According to TM, α-PbO2-type H2Mg ([010] axis strained uniaxially by -0.8%) has an average electron effective mass of 0.54 mₑ.